Task: estimate the PET-OMat-S (machine-learned potential) result for Pt2WMg [P4/mmm].
Answer: GH 88.66 GPa, polycrystalline Young's modulus (Hill) 226.5 GPa, single-crystal elastic constant C11 330.1 GPa, single-crystal elastic constant C12 50.54 GPa, single-crystal elastic constant C13 130.9 GPa and single-crystal elastic constant C33 241.9 GPa

Q: What does MACE-MPA-0 (machine-learned potential) give for TaAlPb2O6 [P4/mmm]?
A: The GH is 96.08 GPa, the polycrystalline Young's modulus (Hill) is 242.5 GPa, the single-crystal elastic constant C11 is 304.3 GPa, the single-crystal elastic constant C12 is 106.0 GPa, the single-crystal elastic constant C13 is 115.6 GPa and the single-crystal elastic constant C33 is 249.4 GPa.

Task: estimate the PET-MAD-S 1.6 (machine-learned potential) result for Zn2RhBa [R3m].
Answer: GH 20.93 GPa, polycrystalline Young's modulus (Hill) 55.59 GPa, single-crystal elastic constant C11 114.1 GPa, single-crystal elastic constant C12 54.38 GPa, single-crystal elastic constant C13 23.24 GPa and single-crystal elastic constant C33 75.96 GPa

Task: estimate the DFT-PBEsol result for Ga2MgSe4 [P-42m].
Answer: GH 19.57 GPa, polycrystalline Young's modulus (Hill) 50.57 GPa, single-crystal elastic constant C11 62.66 GPa, single-crystal elastic constant C12 45.19 GPa and single-crystal elastic constant C13 26.84 GPa

Task: estimate the PET-OMat-S (machine-learned potential) result for Sn3Ge2 [Imm2].
Answer: GH 24.39 GPa, polycrystalline Young's modulus (Hill) 60.98 GPa, polycrystalline Poisson's ratio ν (Hill average) 0.250, HV (empirical estimate) 3.683 GPa, longitudinal wave velocity of the polycrystalline aggregate 3.714 km/s and shear sound speed (polycrystalline) 2.144 km/s

Q: What does MACE-MPA-0 (machine-learned potential) give for In2Mg2I3BrCl2 [Fmmm]?
A: The GH is 12.44 GPa, the polycrystalline Young's modulus (Hill) is 32.19 GPa, the highest Γ-point phonon frequency of the simulation cell is 331.4 1/cm, the polycrystalline Poisson's ratio ν (Hill average) is 0.294, the longitudinal wave velocity of the polycrystalline aggregate is 3.199 km/s and the shear sound speed (polycrystalline) is 1.727 km/s.

Task: estimate the DFT (r2SCAN) result for stannite CdCu2GeS4.
Answer: GH 29.75 GPa, polycrystalline Young's modulus (Hill) 79.10 GPa, single-crystal elastic constant C11 104.9 GPa, single-crystal elastic constant C12 68.59 GPa and single-crystal elastic constant C13 63.90 GPa

Q: What does MACE-MPA-0 (machine-learned potential) give for Sn4Te5 [I4/m]?
A: The GH is 14.50 GPa, the polycrystalline Young's modulus (Hill) is 36.86 GPa, the single-crystal elastic constant C11 is 52.68 GPa, the single-crystal elastic constant C12 is 11.85 GPa, the single-crystal elastic constant C13 is 10.16 GPa and the single-crystal elastic constant C33 is 73.87 GPa.

Q: What does MACE-MPA-0 (machine-learned potential) give for TaGaO4 [F-43m]?
A: The GH is 16.62 GPa, the polycrystalline Young's modulus (Hill) is 46.61 GPa, the single-crystal elastic constant C11 is 93.62 GPa, the single-crystal elastic constant C12 is 72.82 GPa, the single-crystal elastic constant C44 is 22.74 GPa and the polycrystalline Poisson's ratio ν (Hill average) is 0.403.

Task: estimate the DFT-PBEsol result for scheelite HfGeO4.
Answer: GH 99.53 GPa, polycrystalline Young's modulus (Hill) 261.8 GPa, single-crystal elastic constant C11 434.9 GPa, single-crystal elastic constant C12 179.1 GPa, single-crystal elastic constant C13 141.9 GPa and single-crystal elastic constant C33 348.9 GPa

Q: What does BEEF-vdW give for AlIn4P2Sb3 [R3m]?
A: The GH is 22.16 GPa, the polycrystalline Young's modulus (Hill) is 56.78 GPa, the single-crystal elastic constant C11 is 75.80 GPa, the single-crystal elastic constant C12 is 29.25 GPa, the single-crystal elastic constant C13 is 23.15 GPa and the single-crystal elastic constant C33 is 86.07 GPa.

Q: What does MACE-MPA-0 (machine-learned potential) give for Ni2Co2GeSi [P4mm]?
A: The GH is 44.22 GPa, the polycrystalline Young's modulus (Hill) is 122.3 GPa, the single-crystal elastic constant C11 is 196.8 GPa, the single-crystal elastic constant C12 is 180.7 GPa, the single-crystal elastic constant C13 is 133.4 GPa and the single-crystal elastic constant C33 is 287.9 GPa.

Q: What does MACE-MPA-0 (machine-learned potential) give for RhIrSrO6 [P312]?
A: The GH is 30.35 GPa, the polycrystalline Young's modulus (Hill) is 80.84 GPa, the single-crystal elastic constant C11 is 160.5 GPa, the single-crystal elastic constant C12 is 83.14 GPa, the single-crystal elastic constant C13 is 51.47 GPa and the single-crystal elastic constant C33 is 84.28 GPa.

Task: estimate the DFT-PBEsol result for CdGePSb [I212121].
Answer: GH 25.75 GPa, polycrystalline Young's modulus (Hill) 67.10 GPa, polycrystalline Poisson's ratio ν (Hill average) 0.303, longitudinal wave velocity of the polycrystalline aggregate 4.129 km/s, shear sound speed (polycrystalline) 2.195 km/s and Debye characteristic temperature from elastic data 245.8 K

Task: estimate the DFT (r2SCAN) result for CrPbF6 [R-3].
Answer: GH 8.64 GPa, polycrystalline Young's modulus (Hill) 22.23 GPa, single-crystal elastic constant C11 27.79 GPa, single-crystal elastic constant C12 7.84 GPa, single-crystal elastic constant C13 12.54 GPa and single-crystal elastic constant C33 39.11 GPa

Q: What does DFT-PBEsol give for Pb3MgSe4 [P4/mmm]?
A: The GH is 29.36 GPa, the polycrystalline Young's modulus (Hill) is 74.57 GPa, the single-crystal elastic constant C11 is 92.20 GPa, the single-crystal elastic constant C12 is 54.34 GPa, the single-crystal elastic constant C13 is 14.97 GPa and the single-crystal elastic constant C33 is 133.2 GPa.

Task: estimate the PET-OMat-S (machine-learned potential) result for NiLiO2 [P21/c].
Answer: GH 73.82 GPa, polycrystalline Young's modulus (Hill) 182.5 GPa, highest Γ-point phonon frequency of the simulation cell 563.7 1/cm, polycrystalline Poisson's ratio ν (Hill average) 0.236, longitudinal wave velocity of the polycrystalline aggregate 6.731 km/s and shear sound speed (polycrystalline) 3.956 km/s

Q: What does PET-OMat-S (machine-learned potential) give for Zn6Ta2Sc [P6/mmm]?
A: The GH is 70.81 GPa, the polycrystalline Young's modulus (Hill) is 177.1 GPa, the single-crystal elastic constant C11 is 220.9 GPa, the single-crystal elastic constant C12 is 60.47 GPa, the single-crystal elastic constant C13 is 77.05 GPa and the single-crystal elastic constant C33 is 194.5 GPa.

Q: What does MACE-MPA-0 (machine-learned potential) give for TaTiW2 [Imm2]?
A: The GH is 86.59 GPa, the polycrystalline Young's modulus (Hill) is 231.0 GPa, the polycrystalline Poisson's ratio ν (Hill average) is 0.334, the longitudinal wave velocity of the polycrystalline aggregate is 4.829 km/s, the shear sound speed (polycrystalline) is 2.412 km/s and the Debye characteristic temperature from elastic data is 315.6 K.

Q: What does PET-OMat-S+D3(BJ) (machine-learned potential) give for GaIn2AlTe2SeS [Cm]?
A: The GH is 11.27 GPa, the polycrystalline Young's modulus (Hill) is 29.36 GPa, the highest Γ-point phonon frequency of the simulation cell is 365.0 1/cm, the ΔE_mix vs. Cm In3GaTe2SeS and Cm Al3GaTe2SeS is 1.482 meV per atom and the polycrystalline Poisson's ratio ν (Hill average) is 0.303.

Task: estimate the SevenNet-l3i5 (machine-learned potential) result for La2Rh4FeNiB2 [I4/mmm].
Answer: GH 29.36 GPa, polycrystalline Young's modulus (Hill) 82.30 GPa, single-crystal elastic constant C11 171.0 GPa, single-crystal elastic constant C12 143.8 GPa, single-crystal elastic constant C13 102.9 GPa and single-crystal elastic constant C33 211.0 GPa

Task: estimate the AM05 result for CaSrNI [P-3m1].
Answer: GH 30.28 GPa, polycrystalline Young's modulus (Hill) 75.09 GPa, single-crystal elastic constant C11 95.51 GPa, single-crystal elastic constant C12 32.19 GPa and single-crystal elastic constant C13 21.85 GPa

Q: What does MACE-MPA-0 (machine-learned potential) give for Ni7Co [Cmmm]?
A: The GH is 101.5 GPa, the polycrystalline Young's modulus (Hill) is 263.7 GPa, the highest Γ-point phonon frequency of the simulation cell is 283.4 1/cm, the polycrystalline Poisson's ratio ν (Hill average) is 0.298, the longitudinal wave velocity of the polycrystalline aggregate is 6.296 km/s and the shear sound speed (polycrystalline) is 3.375 km/s.

Q: What does SevenNet-l3i5 (machine-learned potential) give for InScGd2O [P4/mmm] (remark: not the ground state)?
A: The GH is 34.51 GPa, the polycrystalline Young's modulus (Hill) is 91.10 GPa, the single-crystal elastic constant C11 is 119.9 GPa, the single-crystal elastic constant C12 is 44.75 GPa, the single-crystal elastic constant C13 is 73.42 GPa and the single-crystal elastic constant C33 is 162.0 GPa.

Task: estimate the PET-OMAD-S (machine-learned potential) result for AlPtGe [F-43m].
Answer: GH 22.94 GPa, polycrystalline Young's modulus (Hill) 64.83 GPa, single-crystal elastic constant C11 143.5 GPa, single-crystal elastic constant C12 113.9 GPa, single-crystal elastic constant C44 30.75 GPa and polycrystalline Poisson's ratio ν (Hill average) 0.413

Q: What does DFT-PBEsol give for CuMgTeF [P4/nmm]?
A: The GH is 12.66 GPa, the polycrystalline Young's modulus (Hill) is 35.88 GPa, the single-crystal elastic constant C11 is 120.1 GPa, the single-crystal elastic constant C12 is 48.40 GPa and the single-crystal elastic constant C13 is 49.77 GPa.

Task: estimate the DFT-PBEsol result for zincblende BeO.
Answer: GH 153.5 GPa, polycrystalline Young's modulus (Hill) 372.7 GPa, energy difference ΔE with respect to the P42/mnm phase -12.34 meV per atom, polycrystalline Poisson's ratio ν (Hill average) 0.214 and longitudinal wave velocity of the polycrystalline aggregate 11.82 km/s
Experiment gives BeO (P63mc) a shear modulus of 161.8 GPa (polycrystal, 298 K), a Young's modulus of 310 GPa (ceramic), a Poisson's ratio of 0.26 (ceramic) and a longitudinal speed of sound of 11910 m/s, or 11.91 km/s (porosity 0.006).

Task: estimate the PET-OMAD-S (machine-learned potential) result for SnIn3Sr2 [Cm].
Answer: GH 16.63 GPa, polycrystalline Young's modulus (Hill) 43.23 GPa, polycrystalline Poisson's ratio ν (Hill average) 0.299, longitudinal wave velocity of the polycrystalline aggregate 3.096 km/s, shear sound speed (polycrystalline) 1.656 km/s and Debye characteristic temperature from elastic data 179.0 K

Q: What does PET-OMat-S (machine-learned potential) give for Sc4Si3 [I-43d]?
A: The GH is 47.89 GPa, the polycrystalline Young's modulus (Hill) is 120.7 GPa, the single-crystal elastic constant C11 is 178.5 GPa, the single-crystal elastic constant C12 is 36.85 GPa, the single-crystal elastic constant C44 is 36.67 GPa and the highest Γ-point phonon frequency of the simulation cell is 321.7 1/cm.

Q: What does DFT-PBEsol give for Sn3HfO8 [C2/m]?
A: The GH is 91.54 GPa, the polycrystalline Young's modulus (Hill) is 238.3 GPa, the polycrystalline Poisson's ratio ν (Hill average) is 0.301, the longitudinal wave velocity of the polycrystalline aggregate is 6.565 km/s and the shear sound speed (polycrystalline) is 3.500 km/s.

Task: estimate the DFT-PBEsol result for MgCd3HgSe5 [R3m].
Answer: GH 15.07 GPa, polycrystalline Young's modulus (Hill) 41.14 GPa, single-crystal elastic constant C11 76.32 GPa, single-crystal elastic constant C12 41.02 GPa and single-crystal elastic constant C13 35.85 GPa

Task: estimate the PET-OMAD-S (machine-learned potential) result for PtV [P4/mmm].
Answer: GH 155.5 GPa, polycrystalline Young's modulus (Hill) 387.5 GPa, energy difference ΔE with respect to the Pmma phase 0.000 meV per atom, polycrystalline Poisson's ratio ν (Hill average) 0.246, longitudinal wave velocity of the polycrystalline aggregate 5.575 km/s and shear sound speed (polycrystalline) 3.235 km/s